Simulation summary

| compound | space group | case | functional | remark | result |
|---|---|---|---|---|---|
| monoclinic As$_{6}$Ca$_{3}$HfSc$_{2}$ | C2/m, #12 | (010)-oriented surface, 11.8 Å film | r2SCAN+SOC | - | valence band maximum below the vacuum level 4.17 eV |
| 3R-copper indium oxide | - | Cu-site Ti, 1 in 7 | r²SCAN | - | lattice parameter along the a axis 3.308 angstrom; unit cell dimension c 17.54 angstrom; avg. dopant–NN distance (2 neighbors) 1.929 angstrom; ΔV/V (per-atom volumes) 1.325 % |
| Lu2Pt10AsP | I4/mmm | - | PBEsol | - | mean density of states in a window of roughly ±0.4 eV centred on E$_{F}$ 0.245 states/eV per atom; mixing enthalpy with respect to P4/mmm LuPt$_{5}$As and P4/mmm LuPt$_{5}$P 3.653 meV atom⁻¹ |
| cubic Se$_{8}$SiV$_{4}$ | F$\bar{4}$3m, #216 | (001)-oriented surface, 14.9 Å film | r²SCAN | - | calculated E$_{g}$ 0.00 eV |
| KCu2NbSe4 | Pm | Ni substituting for Cu (site 2 of 2), 1 in 8 | r2SCAN50 | - | calculated max. energy gap near E$_{F}$ 4.748 eV; calculated energy gap between occupied and unoccupied states 4.748 eV; net spin magnetisation per cell 1 μ_B; largest local magnetic moment (spin contribution) 1.046 μ_B |
| monoclinic ClHfS$_{2}$Tl | P2$_{1}$/m, #11 | - | revTPSS | doubtful: it includes the strain energy of another functional's geometry | ΔE$_{f}$ -1.35 eV atom⁻¹ |
| rhombohedral As$_{7}$In$_{8}$Sb | R3, #146 | As-site N (site 2 of 3), 1 in 14 | r2SCAN+SOC | doubtful: it includes the strain energy of another functional's geometry | substitution energy 1.61 eV |
| orthorhombic gadolinium orthoaluminate | - | (100)-oriented surface, 10.6 Å film | r²SCAN | - | largest local magnetic moment (spin contribution) 6.930 μ_B |